DFT results

Rb₂Ni(H₂P₂O₇)₂·2H₂O [P1̄] by r2SCAN+U -> elastic constant (C45) 0.8 GPa, elastic constant (C46) 1.1 GPa, elastic constant (C56) 1.6 GPa
Cs₂KLuAs₂ [Ibam] by r2SCAN+rVV10 -> distance to the next valence band 0.24 eV
RbMgPO4 [Pna21] by r2SCAN meta-GGA -> nearest neighbours (P–O) 1.53 Å, nearest neighbours (Mg–O) 1.91 Å, nearest neighbours (Rb–O) 2.87 Å
Ba5Ru3O12 [Pnma] by r2SCAN meta-GGA -> gap slope with pressure -7.9 meV/GPa, computed gap slope with log volume 0.64 eV, computed least direct gap slope with log volume 0.72 eV, log moment slope with log volume 0.60, hydrostatic bulk modulus 80.9 GPa
La₆In₂O [Fm3̄m] by r2SCAN meta-GGA -> density 6.62 g/cm³
La₄PCl₅ [C2/m] by r2SCAN+rVV10 -> permittivity at 633 nm (ε1) -0.85, permittivity at 633 nm (ε2) 4.7
Ag₂CuCoO₄ [P2/m] by r2SCAN+U -> formation energy -0.71 eV per atom
FeCo₂SnN [P4/mmm] by r2SCAN meta-GGA -> absorption of a small sphere in water (400 to 700 nm) 11 μm²/μm³, absorption of a small sphere in water (700 to 1350 nm) 3.9 μm²/μm³
KSmF₄ [Pnma] by r2SCAN meta-GGA -> electrons per atom (filled shells, K 3p) 6.0, band centre from the valence band top (filled shells, K 3p) -9.16 eV, electrons per atom (filled shells, Sm 5d) 1.0, band centre from the valence band top (filled shells, Sm 5d) -2.16 eV, electrons per atom (filled shells, F 2p) 5.6, band centre from the valence band top (filled shells, F 2p) -1.21 eV
CsRbNaAs [P6₃mc] by r2SCAN+rVV10 -> nearest neighbours (Na–As) 3.12 Å, nearest neighbours (Rb–Na) 3.61 Å, nearest neighbours (Cs–As) 3.69 Å
Sm₃Ru [Pnma] by r2SCAN meta-GGA (remark: metallic, and in good metals electrons carry most of the heat) -> bulk over shear modulus 2.63, longitudinal sound speed 3.16 km/s, transverse sound speed 1.59 km/s, mean sound speed 1.78 km/s, Debye temperature 174 K, minimum lattice thermal conductivity 0.38 W/(m K)
ScHf2Ni4Si4 [Immm] by r2SCAN meta-GGA -> bulk modulus 174 GPa
SrBiO₃ [C2/m] by r2SCAN meta-GGA -> mean Bader basin volume (Sr) 17.6 Å³, mean Bader basin volume (Bi) 14.8 Å³, mean Bader basin volume (O) 15.2 Å³
CsHICl [Pm] by r2SCAN+rVV10 -> mean Bader basin volume (Cs) 39.6 Å³, mean Bader basin volume (H) 3.9 Å³, mean Bader basin volume (I) 57.2 Å³, mean Bader basin volume (Cl) 35.5 Å³
Rb3SmTb2Te6 [C2/m] by r2SCAN+rVV10 -> electron mass (along a) 0.42 m_e, electron mass (along b) 0.42 m_e, electron mass (normal to the ab plane) 0.72 m_e
Tl3CeY2S6 [C2/m] by r2SCAN+rVV10 -> energy above hull 3 meV/atom, cohesive energy 4.93 eV/atom, density 5.86 g/cm³
La₂Ag₃Ga₅ [Ibam] by r2SCAN meta-GGA -> formation energy -0.51 eV per atom
YbMnIrGe2 [I-4m2] by r2SCAN meta-GGA -> volume 17.5 Å³ per atom
Cu2Ga3Al [P-4m2] by r2SCAN meta-GGA -> plasma frequency 8.21 eV, rms Fermi velocity 11.9 ×10⁵ m/s, resistivity times mean free path 9.13 ×10⁻¹⁶ Ω m², lowest plasma frequency 7.86 eV, highest plasma frequency 8.39 eV, resistivity times mean free path along best axis 8.75 ×10⁻¹⁶ Ω m²
Sc8GeAs3Se4 [R-3m] by r2SCAN meta-GGA -> shear modulus 58.5 GPa, Young's modulus 143 GPa, Poisson ratio 0.22, density 4.90 g/cm³, hydrostatic bulk modulus 86.4 GPa, universal anisotropy index 0.37
ScZr₁₂Al₃ [P4/mmm] by r2SCAN meta-GGA -> interband ε2 (0.5 eV) 86, interband ε2 (0.75 eV) 70, interband ε2 (1 eV) 50, interband ε2 (1.25 eV) 41, interband ε2 (1.5 eV) 32, interband ε2 (2 eV) 22
Mg2Mn3O8 [P63mc] by r2SCAN+U shifted to the HSE06 gap -> refractive index at 589 nm (across c) 2.42, refractive index at 589 nm (along c) 2.17
PtAg [P6̄m2] by r2SCAN meta-GGA -> states at the Fermi level 0.39 per eV per atom
ZrTa2Ru2 [Cmcm] by r2SCAN meta-GGA -> unscreened plasma energy of free electrons 4.02 eV, least unscreened plasma energy over polarisations 2.31 eV, lowest plasmon 15.54 eV, sunlight absorbed by an opaque piece 41 %, daylight through a 10 nm film 15 %, width of hyperbolic range 0.00 eV
Bi₃TiO₇ [C222₁] by r2SCAN meta-GGA -> hydrostatic bulk modulus 122 GPa
Na2DyTmSe4 [P2/m] by r2SCAN+rVV10 -> electron mass (along b) 0.45 m_e, electron mass (at 3° from a) 0.46 m_e, electron mass (at 3° from the normal to the ab plane) 0.69 m_e
CrVO₄ [Pmn2₁] by r2SCAN+U -> nearest neighbours (V–O) 1.73 Å, nearest neighbours (Cr–O) 1.94 Å
KGaAl₂Br₈ [R3̄] by r2SCAN+rVV10 -> electrons per atom (filled shells, Br 4p) 5.4, band centre from the valence band top (filled shells, Br 4p) -1.94 eV
Mg3CrAu12 [P4/mmm] by r2SCAN meta-GGA -> mean Bader charge (Mg) 1.65 e, mean Bader charge (Cr) 0.99 e, mean Bader charge (Au) -0.49 e
K₂MnGeTe₄ [I4̄2m] by r2SCAN+rVV10 -> sizes of spin moments (with spin-orbit coupling, Mn) 4.41 μB
EuTiV₂O₈ [C2] by r2SCAN meta-GGA -> states at the Fermi level per eV per atom of its element (Eu 5d) 0.018, states at the Fermi level per eV per atom of its element (Eu 4f) 4.43, states at the Fermi level per eV per atom of its element (Ti 3d) 0.72, states at the Fermi level per eV per atom of its element (V 3d) 0.35, states at the Fermi level per eV per atom of its element (O 2p) 0.033
KZnUN₃ [P2₁/m] by r2SCAN + SOC -> valence spin splitting 0.00 meV, valence spin splitting coefficient α 0.00 eV Å, conduction spin splitting 0.00 meV, conduction spin splitting coefficient α 0.00 eV Å